Simulation summary

Task: estimate the EAM (force field) result for CoCuAl3 (P3m1) (+2% biaxial strain in the (11-20) plane, other dimensions held).
Answer: strain energy 6.642 meV atom⁻¹ and average in-plane stress (tensile positive) 3.133 GPa

Task: estimate the PET-OMat-S (machine-learned potential) result for rhombohedral TaNbCo₄ (R3̄m, no. 166) (-3% uniaxial strain parallel to [11̄00]).
Answer: strain energy 11.54 meV atom⁻¹ and σ_uniaxial (tensile > 0) -9.866 GPa

Task: estimate the SevenNet-l3i5 (machine-learned potential) result for rhombohedral ZnSiAsSb (R3m, no. 160) (+0.5% (0001) biaxial strain).
Answer: strain energy 0.260 meV atom⁻¹ and average in-plane stress (tensile positive) 0.334 GPa

Q: What does rev-vdW-DF2 give for AsF5 (I4/m) (+1% biaxial strain in the (001) plane)?
A: The strain energy is -0.016 meV atom⁻¹ and the average in-plane stress (tensile positive) is 0.196 GPa.

Q: What does MACE-MPA-0 (machine-learned potential) give for rhombohedral Sn₄S₅Se₃ (R3m, no. 160) (+1.6% biaxial (0001) strain at constant perpendicular cell length)?
A: The strain energy is 3.421 meV atom⁻¹ and the average in-plane stress (tensile positive) is 1.335 GPa.

Q: What does PET-OMat-S (machine-learned potential) give for orthorhombic Y₂CoZn₄Pb₄ (Pmm2, no. 25) (+2% biaxial (010) strain at constant perpendicular cell length)?
A: The strain energy is 6.872 meV atom⁻¹ and the average in-plane stress (tensile positive) is 2.323 GPa.

Q: What does SevenNet-l3i5 (machine-learned potential) give for a 2D sheet of CoBr₂ (biaxial strain ε_∥ = +1.5%)?
A: The strain energy is 2.963 meV atom⁻¹ and the mean normal membrane stress (tension positive) is 0.772 N/m.

Task: estimate the MACE-MPA-0 (machine-learned potential) result for monoclinic Cd₄ZnTe₅ (Cm, no. 8) (-1.5% biaxial (001) strain at constant perpendicular cell length).
Answer: strain energy 4.078 meV atom⁻¹ and average in-plane stress (tensile positive) -1.281 GPa